Formula  Symmetry  System  Functional  Remark  Result
Sr4Pt2Au  R-3m  -  r2SCAN+rVV10  -  density of electronic states g(E) within roughly 0.2 eV on either side of the Fermi level 0.575 states/eV per atom
Y3PtPd2In3  P-62m  -  r2SCAN+SOC  -  density of electronic states g(E) within roughly 0.2 eV on either side of the Fermi level 0.720 states/eV per atom
Sr₂MnAsO₆  I4/m  H atom occupying an O lattice site (site 1 of 2), 1 in 24  PBEsol  -  theoretical HOMO-LUMO energy gap ΔE_HL 0.000 eV
C40 CrSi2  P6222  Bi substituting for Si, 1 in 18  r2SCAN+rVV10  -  cell spin magnetic moment 1 μ_B; largest on-site spin moment 0.333 μ_B
Ti₂TaNbO₈  Immm  (010) facet, 9.9 Å film  r²SCAN  -  surface energy γ 1.05 J/m^2
RuNi2Ga3  P4/mmm  -  r2SCAN+rVV10  -  average volume per atom 12.4 Å³/atom
CoPt2Al4  R-3m  (0001) surface, 13.5 Å film  HSE06  -  density of electronic states g(E) within roughly 0.2 eV on either side of the Fermi level 0.123 states/eV per atom
SrPd₂Si₂  I4/mmm  (100) facet, 6.4 Å film  r²SCAN  -  theoretical band gap 0.00 eV
Rb₂MgCl₂Br₂  I4/mmm  (100) facet, 12.5 Å film  HSEsol  doubtful: it includes the strain energy of another functional's geometry  surface energy γ 0.22 J/m^2
cubic KTaO₃  -  Al atom occupying a Ta lattice site, 1 in 8  r²SCAN  -  cell parameter a 3.977 angstrom; avg. dopant–NN distance (6 neighbors) 1.976 angstrom; volume change per atom -1.021 %
Ti₃Si₄C₇  R3m  -  PBEsol  doubtful  direction-averaged optical dielectric constant 12.82; isotropically averaged refractive index n(λ → ∞) 3.581
Ge5Si4C  R3m  -  PBEsol  -  density of electronic states g(E) within roughly 0.2 eV on either side of the Fermi level 0.093 states/eV per atom; shear modulus (VRH average) 52.66 GPa; aggregate Young's modulus Y (VRH) 131.5 GPa; elastic modulus C11 150.6 GPa; elastic modulus C12 57.94 GPa; elastic modulus C13 41.86 GPa
Mg₃Y₃PdCu₂  P6̄2m  (101̄0) facet, 12.8 Å film  r²SCAN  -  mean distance to the closest neighbouring atom 2.798 angstrom; film thickness measured between the outermost atomic centers 11.39 angstrom; minimum distance between any two atoms 2.672 angstrom
D019 Fe₃Ga  P6₃/mmc  (101̄0) facet, 8.8 Å film  HSEsol  doubtful  workfunction 4.58 eV
Ni₉Zn₂Sb  P4/mmm  neutral missing Ni atom (site 2 of 4), 48-atom cell  r²SCAN  -  mean radial displacement of the defect's first coordination shell (positive outward) -0.021 angstrom; maximum change in position of a host atom 0.085 angstrom
ScAuGa  P6₃/mmc  neutral Ga-on-Sc antisite defect, 36-atom cell, from the pure elements  PBEsol  doubtful  E_f 1.98 eV
ordered ZnS₀.₆Te₀.₄  R3m  Cl atom occupying a S lattice site (site 3 of 3), 1 in 12  LDA  doubtful: it includes the strain energy of another functional's geometry  substitution energy E_sub 1.21 eV
VPt₄Pd₂  C2/m  -  r²SCAN  -  density of electronic states g(E) within roughly 0.2 eV on either side of the Fermi level 0.939 states/eV per atom
Nb₂CP MAX phase  -  -  rev-vdW-DF2  -  density of electronic states g(E) within roughly 0.4 eV on either side of the Fermi level 0.342 states/eV per atom
Au₃SnP₇  P2₁/m  -  SCAN+rVV10  -  theoretical HOMO-LUMO energy gap ΔE_HL 0.051 eV
reidite (ZrSiO₄)  I4₁/a  Pt atom occupying a Zr lattice site, 1 in 4  HSE06  -  cell parameter a 4.697 angstrom; unit-cell edge length c 10.72 angstrom; avg. dopant–NN distance (8 neighbors) 2.255 angstrom; volume change per atom 0.757 %
Zr3InN2  P63/mmc  C substituting for N, 1 in 12  LDA  -  density of electronic states g(E) within roughly 0.4 eV on either side of the Fermi level 0.485 states/eV per atom
Tl₄Br₃At  Cmmm  In atom occupying a Tl lattice site (next to 2 At and 4 Br), 1 in 16  HISS  -  theoretical largest gap near E_F 2.413 eV; theoretical HOMO-LUMO energy gap ΔE_HL 2.413 eV
InAl₅N₃P₃  P3m1  Sb atom occupying a P lattice site (next to 3 Al and 1 In), 1 in 12  HSE06  -  substitution energy E_sub 2.29 eV